Compound & Space group & Case & Method & Remark & Result \\
\hline
gas-phase reaction HfCp2Cl2 + cyclo[CH2SiH2CH2SiH2] → Hf(CH2SiH2CH2SiH2Cl)Cp2Cl & - & second reactant: a molecular model of a carbosilane ring of two Si; surface modeled: a low-k organosilicate & ωB97M-V//ωB97X-D3(BJ) & not checked against measurements & heat of reaction ΔH at 298 K -16.6 kJ/mol; Δ$_{r}$G(100 °C, 1 bar) 49.5 kJ/mol; Δ$_{r}$G(200 °C, 1 bar) 68.4 kJ/mol; Δ$_{r}$G(300 °C, 1 bar) 87.3 kJ/mol; Δ$_{r}$G(400 °C, 1 bar) 106.2 kJ/mol \\
reaction 2 Mo(s) + B2H6(g) → 2 MoB(s) + 3 H2(g) & - & - & RPBE//rev-vdW-DF2 & not checked against measurements & electronic energy change of the reaction, ΔE -1.76 eV; ΔG$_{rxn}$ (200 °C, each gas at 1 bar) -3.09 eV; ΔG$_{rxn}$ (300 °C, each gas at 1 bar) -3.29 eV; ΔG$_{rxn}$ (400 °C, each gas at 1 bar) -3.50 eV \\
a-InGaZnO$_{4}$ cooled at a rate of 3 × 10¹² K/s & - & O atom (bonded to 2 Ga and 1 Zn; 2.63 Å from the defect) at interstitial H (charge -1; as a hydroxyl; nearest metals Zn at 2.3 Å, Zn at 2.6 Å, Zn at 2.6 Å, In at 2.7 Å and Zn at 2.9 Å) & DFT-r2SCAN & not checked against measurements; a learned potential made the glass; metals trap two of the electrons, and in HSE06 such forms are almost never as stable as charge +1; includes a lasting rearrangement of the glass; without the cell's charged background, about 0.2 eV higher per unit of positive charge; with the core hole its sign may differ & initial-state contribution to the O 1s binding energy shift from the average over O atoms in the defect-free film -0.01 eV; initial-state O 1s core-level binding energy shift relative to the same atom in the defect-free structure -0.20 eV \\
amorphous Al$_{2}$O$_{3}$ with 7.2×10¹⁴ OH/cm² & - & (2,4-dimethylpentadienyl)(ethylcyclopentadienyl)ruthenium adsorbed, 1.11 nm² supercell & transition-state theory on rev-vdW-DF2//r²SCAN+rVV10 & not checked against measurements; one patch of a glass that a learned potential made; the slab has a lower form & molecular desorption activation energy from the local Arrhenius slope at 250 °C 0.97 eV; log10 of the rate constant for non-dissociative desorption in s⁻¹ at 150 °C 6.6; log10 of the rate constant for non-dissociative desorption in s⁻¹ at 250 °C 8.9; log10 of the rate constant for non-dissociative desorption in s⁻¹ at 350 °C 10.4; log10 of the rate constant for non-dissociative desorption in s⁻¹ at 450 °C 11.4 \\
gaseous HfH(NMe2) & - & name: (dimethylamido)hydridohafnium & CCSD(T)//ωB97X-D3(BJ) & not checked against measurements; spin-contaminated & anion vertical detachment energy 0.31 eV \\
clean Si(001)-2×1 & - & band of the bend of SiH bonded to C and two Si (mixed with the skeletal bend at C bonded to four Si; C-Si stretch of SiH bonded to C and two Cl; the higher in wavenumber of 2 such; one mode per cell) at the reacting site after the step SiH2Cl2(g) → SiHCl2* + H* (at the two atoms of one dimer (bare Si and bare C)), 2.4 nm² cell & rev-vdW-DF2 & not checked against measurements; the product may have lower forms & surface-normal component of the infrared intensity per cell 3.9 km/mol \\
clean molybdenum (110) surface & - & Mo(CO)6 adsorbed on a full inhibitor layer of butanoic acid (bound by nPrCOOH → C4H7O* + O* + ½ H2; 3.9 per nm²), 1.54 nm² supercell & rev-vdW-DF2//r²SCAN+rVV10 & not checked against measurements & ΔE$_{ads}$ for the molecularly adsorbed state (negative = stable) -0.38 eV \\
Cu (copper) & No. 225 & Ag solute atom at the (111) surface, close-packed, square-faceted A steps separated by 12.4 Å terraces on unreconstructed vicinal (557), one Ag for every 7.6 Å of step & RPBE on rescaled PBEsol geometries & not checked against measurements & step-edge binding energy E$_{b}$ (most favourable terrace site to most favourable step site, positive for attraction to the step) 0.18 eV; ΔE$_{step}$ per unit step length (Ag, terrace → step) -23 meV/Å; base-10 logarithm of the occupation of the most favourable step site relative to the most favourable terrace site (dilute Boltzmann approximation, 25 °C) 3.1; base-10 logarithm of the occupation of the most favourable step site relative to the most favourable terrace site (dilute Boltzmann approximation, 200 °C) 1.9; base-10 logarithm of the occupation of the most favourable step site relative to the most favourable terrace site (dilute Boltzmann approximation, 400 °C) 1.4 \\
AlH(CH$_{3}$)* dissociation into AlH* and CH$_{3}$* on the Al/Ir-terminated IrAl(110) surface & - & - & harmonic transition-state theory on r²SCAN+rVV10//rev-vdW-DF2 & the same calculation in rev-vdW-DF2 missed its lab check on barriers; the barrier may be far too high, as the path may not begin at the reactant's lowest pose; an earlier saddle may be higher & log10 of the reverse reaction rate per site in s⁻¹ at unit coverages and 300 °C 7.8 \\
InF3(01-12) & - & ligand transfer F* + AlCl(CH3)2 → Cl* + AlF(CH3)2, which hands Cl to a top In atom (originally bonded to 6 F), 1.17 nm² cell & RPBE//r²SCAN+rVV10 & r2SCAN+rVV10 missed its lab check on barriers; a higher saddle may lie on the way; a lower path may exist; the barrier may be largely the molecule's release from another site; the saddle may be that of another motion & activation barrier relative to the adsorbed state 1.44 eV; TS energy relative to separated reactants 0.26 eV \\
NH$_{2}$/NH-terminated amorphous Si$_{3}$N$_{4}$ (4.3 NH$_{2}$/nm², 4.3 NH/nm²) & - & MoCl5 adsorbed on a full inhibitor layer of pinacolborane (bound by HBpin + H* → BC6H12O2* + H2; 1.7 per nm²), less one molecule per cell,, 1.16 nm² supercell & transition-state theory on optB88-vdW//r²SCAN+rVV10 & not checked against measurements; one patch of a glass that a learned potential made; the slab has a lower form; with estimated vibrations & molecular desorption activation energy from the local Arrhenius slope at 400 °C 1.69 eV; log10 of the rate constant for non-dissociative desorption in s⁻¹ at 250 °C 3.4; log10 of the rate constant for non-dissociative desorption in s⁻¹ at 400 °C 7.1; log10 of the rate constant for non-dissociative desorption in s⁻¹ at 550 °C 9.4 \\
Hf$_{0.5}$Zr$_{0.5}$O$_{2}$ in space group Pca2₁ (No. 29) & - & (011) film, 0% biaxial strain, one Hf$_{16}$Zr$_{16}$O$_{64}$ SQS & r²SCAN+rVV10 & not checked against measurements & ⟨ε^S⟩, static relative permittivity 22.9; static relative permittivity ε$_{r}$ along the film normal at constant strain 24.3; average high-frequency dielectric constant ε$_{∞}$ 4.90; low-frequency dielectric constant along [100], the long axis, at constant strain 20.1; ε$_{b}$ at fixed strain (static) 24.8; polar-axis (c) static dielectric constant, strain-clamped 23.8 \\
Si vacancy near the SiO$_{2}$/Si(110) interface & - & 6.7 Å into the Si from interface 1, Si coordination 4 & DFT-r2SCAN & one site in one model; a nearby site is lower; a lower state of another sort isn't counted; the same calculation in HSE06 missed its lab check & defect effective U parameter centered on charge state +1 0.40 eV; defect effective U parameter centered on charge state -1 0.19 eV; defect effective U parameter centered on charge state -2 0.73 eV \\
reaction Rh(acac)3* → Rh(CH3C(O)CHC(CH2)O)(acac)2* + H* on Rh(111) precovered with 23.5 B per nm² & - & 1.57 nm² cell, acac: acetylacetonate & r²SCAN+rVV10//rev-vdW-DF2 & the same calculation in rev-vdW-DF2 missed its lab check on clean surfaces' barriers; the layer has a lower arrangement that the search missed; the surface itself rearranges; the search may have missed a lower arrangement of the layer; the slab's lower magnetic state isn't used & transition-state energy relative to the gas-phase reactant -0.74 eV \\
amorphous SiO2 with 4.1 OH per nm² & - & etch step (*O)2SiF2 + CH2F2(g) → (*O)SiF3 + *OCH2F (CH2F2 breaking the Si-O back bond; once the site has reacted with 1 HF), at the Si that starts bonded to F at 1.57, F at 1.58, O at 1.60 and O at 1.61 Å, whose 1.61 Å bond breaks, 1.45 nm² cell & transition-state theory on HSE06-D3(BJ)//r²SCAN+rVV10 & r2SCAN+rVV10 missed its lab check on barriers; one patch of a glass that a learned potential made; one site of one small amorphous model; the surface is metastable, as it has a lower form & log base 10 of the number of barrier crossings per second per open site from the gas at 25 °C and 1 Torr -34.9; log base 10 of the number of barrier crossings per second per open site from the gas at 250 °C and 1 Torr -19.4; log base 10 of the number of barrier crossings per second per open site from the gas at 600 °C and 1 Torr -10.9; log10(k/s⁻¹) for barrier crossing from the adsorbed state at 25 °C -31.2; log10(k/s⁻¹) for barrier crossing from the adsorbed state at 250 °C -12.9; log10(k/s⁻¹) for barrier crossing from the adsorbed state at 600 °C -3.1 \\
SiF$_{2}$(CH$_{3}$)$_{2}$* → SiF$_{2}$CH$_{3}$* + CH$_{3}$* on W(110) & - & - & optB88-vdW//rev-vdW-DF2 & not checked against measurements & ΔE$_{rxn}$ (species adsorbed separately) -0.90 eV \\